DFT results

* Ru(PF$_3$)$_5$* → Ru(PF$_3$)$_4$* + PF$_3$* on NH/Ru(0001) (NH precoverage = 5.7 nm⁻²), 1.59 nm² surface supercell: rev-vdW-DF2 (remark: this method missed its lab check on clean surfaces' barriers; only an estimate, as no saddle converged; the clean surface's value is doubtful) change in transition-state energy from the clean surface, with both energies relative to the gas 0.53 eV
* reaction SiH2Cl2* → SiH2Cl* + Cl* on Si-terminated C54-TiSi2(111) precovered with 3.9 (Cp) per nm², 1.82 nm² surface supercell: rev-vdW-DF2 (remark: this method missed its lab check on clean surfaces' barriers; the layer has a lower arrangement that the search missed; the barrier may be too high, as the path starts above the reactants' lowest state; only an estimate, as no saddle converged; it binds differently on the clean surface; the clean surface's cell may differ in width; the clean surface's value is doubtful; further bonds break past the saddle) change in transition-state energy from the clean surface, with both energies relative to the gas 1.20 eV
* reaction Ni(CH$_2$CHCH$_2$)$_2$* → Ni(CH$_2$CHCH$_2$)* + CH$_2$CHCH$_2$* on Al/Ni-terminated NiAl(110) precovered with 6.4 CH$_3$ per nm², 0.94 nm² surface supercell: rev-vdW-DF2 (remark: this method missed its lab check on clean surfaces' barriers; the barrier may be far too high, as the path may not begin at the reactant's lowest pose; the layer rearranges into a higher form than its reference, and a lower one may exist; it binds differently on the clean surface) change in transition-state energy from the clean surface, with both energies relative to the gas 1.42 eV
* the reaction CH3CH2OH* → CH2CH2OH* + H* on Mo(110) precovered with 4.5 N(CH3)2 per nm², 1.12 nm² cell: RPBE//rev-vdW-DF2 (remark: the layer rearranges into a higher form than its reference, and a lower one may exist; it binds differently on the clean surface) change in transition-state energy from the clean surface, with both energies relative to the gas 0.95 eV
* reaction RhCp(CO)2* + O* → Rh(cyclo[CCHCHCHCH])(CO)2* + OH* on Rh(211) precovered with 7.9 O per nm², 1.78 nm² surface supercell: optB88-vdW//rev-vdW-DF2 (remark: the same calculation in rev-vdW-DF2 missed its lab check on clean surfaces' barriers; the barrier may be too high, as the path starts above the reactants' lowest state; the layer rearranges into a higher form than its reference, and a lower one may exist; the clean surface's cell may differ in width) change in transition-state energy from the clean surface, with both energies relative to the gas 3.55 eV
* the reaction Ni(iPr-dad)2* → Ni(CH3CH(CH3)NCHCHNC(CH3)CH3)(iPr-dad)* + H* on Ni/Si-terminated NiSi(111) precovered with 0.6 iPr-dad per nm², 1.54 nm² cell, iPr-dad: 1,4-diisopropyl-1,4-diazabutadiene: rev-vdW-DF2 (remark: this method missed its lab check on clean surfaces' barriers) change in transition-state energy from the clean surface, with both energies relative to the gas 1.13 eV
* splitting of surface-bound SiH$_2$I$_2$ into adsorbed SiHI$_2$ and one hydrogen adatom on the silicon-terminated (112) face of tetragonal MoSi$_2$ precovered with 8.1 chlorine atoms per square nanometer, 1.24 nm² surface supercell: r2SCAN+rVV10//rev-vdW-DF2 (remark: the same calculation in rev-vdW-DF2 missed its lab check on clean surfaces' barriers; the layer has a lower arrangement that the search missed; the surface itself rearranges; the layer rearranges into a higher form than its reference, and a lower one may exist; may include a further rebuilding of the surface; the clean surface was searched harder than the layer; it binds differently on the clean surface) change in transition-state energy from the clean surface, with both energies relative to the gas 2.25 eV
* the reaction W(cyclo[CCHCHCHCHCH])* → W* + cyclo[CCHCHCHCHCH]* on Si-terminated tetragonal WSi2(112) precovered with 14.5 Si per nm², 1.24 nm² cell: rev-vdW-DF2 (remark: this method missed its lab check on clean surfaces' barriers; the search may have missed a lower arrangement of the layer; the clean surface's value is doubtful) change in transition-state energy from the clean surface, with both energies relative to the gas -0.08 eV
* reaction Ir(EtCp)(cod)* → Ir(EtCp)* + cod* on Ir(111) precovered with 3.7 NH per nm², 1.61 nm² cell, cod: 1,5-cyclooctadiene: r2SCAN+rVV10//rev-vdW-DF2 (remark: the same calculation in rev-vdW-DF2 missed its lab check on clean surfaces' barriers; the layer has a lower arrangement that the search missed; the search may have missed a lower arrangement of the layer; only an estimate, as no saddle converged; it binds differently on the clean surface; DFT didn't follow the whole path; the clean surface's value is doubtful) change in transition-state energy from the clean surface, with both energies relative to the gas 0.71 eV
* the reaction SiH2I2* → SiHI2* + H* on Si-terminated PtSi(011) (axes b < a < c) precovered with 3.8 CH2CHCH2 per nm², 1.58 nm² cell: r2SCAN+rVV10//rev-vdW-DF2 (remark: the same calculation in rev-vdW-DF2 missed its lab check on clean surfaces' barriers; the barrier may be too high, as the path starts above the reactants' lowest state; the layer rearranges into a higher form than its reference, and a lower one may exist; it binds differently on the clean surface) change in transition-state energy from the clean surface, with both energies relative to the gas 0.86 eV
* H loss from Si$_3$H$_8$* to give SiH$_3$SiH$_2$SiH$_2$* and H* on the Si-terminated (110) facet of Mo$_3$Si already carrying 8.9 Cl adatoms per nm², 1.35 nm² surface supercell: RPBE//rev-vdW-DF2 (remark: the barrier may be too high, as the path starts above the reactants' lowest state; the saddle has no imaginary mode on a rigid slab; the layer rearranges into a higher form than its reference, and a lower one may exist; the barrier may be too low, as DFT didn't follow the whole path; it binds differently on the clean surface) change in transition-state energy from the clean surface, with both energies relative to the gas 3.55 eV
* reaction AlH3(N(CH3)3)* → AlH3* + N(CH3)3* on Al-terminated RuAl(100) precovered with 2.5 acac per nm², 1.61 nm² cell, acac: acetylacetonate: rev-vdW-DF2 (remark: this method missed its lab check on clean surfaces' barriers; the barrier may be too high, as the path starts above the reactants' lowest state; the clean surface's cell may differ in width) change in transition-state energy from the clean surface, with both energies relative to the gas 0.60 eV
* the reaction Ni(CH2CHCH2)(Cp)* → Ni(cyclo[CCHCHCHCH])(CH2CHCH2)* + H* on Ni-terminated δ-Ni2Si(100) (axes b < a < c) precovered with 1.9 CH2CHCH2 per nm², 1.05 nm² cell: RPBE//rev-vdW-DF2 (remark: the barrier may be too high, as the path starts above the reactants' lowest state; it binds differently on the clean surface) change in transition-state energy from the clean surface, with both energies relative to the gas 1.22 eV
* reaction Co(CH$_2$CHCH$_2$)(CO)$_3$* → Co(CH$_2$CHCH$_2$)(CO)$_2$* + CO* on Co/Si-terminated CoSi(100) precovered with 2.6 N(CH$_3$)$_2$ per nm², 1.56 nm² surface supercell: rev-vdW-DF2 (remark: this method missed its lab check on clean surfaces' barriers; the clean surface's value is doubtful) change in transition-state energy from the clean surface, with both energies relative to the gas 0.24 eV
* cleavage of SiH$_3$* into SiH$_2$* and H* on CsCl-structured RuSi(110) with Ru/Si termination and 14.4 preadsorbed Si per nm², 0.97 nm² surface supercell: optB88-vdW//rev-vdW-DF2 (remark: the same calculation in rev-vdW-DF2 missed its lab check on clean surfaces' barriers; the barrier may be too high, as the path starts above the reactants' lowest state) change in transition-state energy from the clean surface, with both energies relative to the gas 1.01 eV
* reaction Cu(hfac)(vtms)* + H* → Cu(vtms)* + Hhfac* on Al-terminated θ-CuAl2(001) precovered with 13.7 H per nm², 1.83 nm² cell, Hhfac: hexafluoroacetylacetone (enol), hfac: hexafluoroacetylacetonate, vtms: vinyltrimethylsilane, SiC5H12: optB88-vdW//rev-vdW-DF2 (remark: the same calculation in rev-vdW-DF2 missed its lab check on clean surfaces' barriers; the surface itself rearranges; the layer rearranges into a higher form than its reference, and a lower one may exist; may include a further rebuilding of the surface; it binds differently on the clean surface; the clean surface's cell may differ in width; the clean surface's value is doubtful) change in transition-state energy from the clean surface, with both energies relative to the gas 1.60 eV